First-principles data

NaHoCd₂O₄ [Cmmm, No. 65] was studied in HSE06 (remark: 4f levels left out), where its calculated E_gap equals 1.92 eV. Within HSE06, Ba₃HfO₅ [Amm2, No. 38] is found to have a calculated minimum vertical gap between the valence and conduction bands of 4.18 eV and a bandgap calculated with spin–orbit coupling (SOC) of 4.06 eV. Si₂O₃Cl₂ [I-42d, No. 122] was studied in r2SCAN+rVV10, where its density ρ equals 2.03 g cm⁻³, its energy above the convex hull of competing phases equals 33 meV per atom and its atomisation energy per atom equals 5.44 eV atom⁻¹. Cu₂(HCO₃)(NO₃)₃ [P2₁, No. 4] was studied in r2SCAN+U+rVV10, where its largest atomic magnetic moment equals 0.72 Bohr magnetons, its magnetic polarization J equals 0.00 T and its energy of the lowest non-ferromagnetic order relative to the ferromagnetic state equals -13 meV per magnetic atom. The (10-10) surface of GaIr2O6 [P321] was studied in r2SCAN, where its energy of hydrogen adsorption with the regularized-restored SCAN (r²SCAN) functional equals -1.42 eV, its energy of adsorption of CH₃ (r²SCAN meta-GGA) equals -0.10 eV and its ΔE(H*) − ΔE(CH₃*) computed with r2SCAN equals -1.32 eV. A neutral Se vacancy in CdI2-type tin diselenide was studied in r2SCAN+rVV10 with the RPA's correction, where its formation energy of a neutral Se vacancy including the random phase approximation correction equals 1.97 eV. The (601) face of HfTa₂Nb₂W₁₂Os₂ [C2/m, No. 12] was studied in r2SCAN, where its surface formation energy equals 3.47 J/m2. SrV3O9 [C2221] was studied in r2SCAN, where its B_0 equals 29 GPa. Within r2SCAN, Ta7In2C6 [P-3m1] is found to have a density ρ of 13.24 g cm⁻³, an energy above the convex hull of competing phases of 30 meV per atom, an atomisation energy per atom of 7.67 eV atom⁻¹ and a total DOS at the Fermi energy of 0.26 per eV per atom. Within r2SCAN, CsLaV₂O₇ [P6₃/mmc, No. 194] is found to have a density ρ of 3.32 g cm⁻³, an energy above the convex hull of competing phases of 64 meV per atom and an atomisation energy per atom of 5.97 eV atom⁻¹. Within r2SCAN, NaCu₃Ti₂Ta₂O₁₂ [Pn-3, No. 201] is found to have an average volume per atom of 10.4 Å3/atom. The (001) face of Hf₆ReZn₅ [Cmmm, No. 65] was studied in PBEsol, where its surface formation energy equals 2.08 J/m2. La₆Cu₅Sb₈ [I-4, No. 82] was studied in r2SCAN, where its modulus of elasticity in shear equals 41 GPa and its modulus of elasticity equals 104 GPa. Within r2SCAN, the (100) face of ZnSiN₂ (zinc silicon nitride) [P-4m2, No. 115] is found to have a surface formation energy of 2.48 J/m2. The (001) face of Bi₈Ge₃O₁₈ [P1, No. 1] was studied in r2SCAN (remark: may be polar), where its surface formation energy equals 0.47 J/m2. Within RPBE, the (010) face of InSn₄Bi [C2/m, No. 12] (remark: perhaps lowered by a distortion) is found to have a surface formation energy of 0.18 J/m2.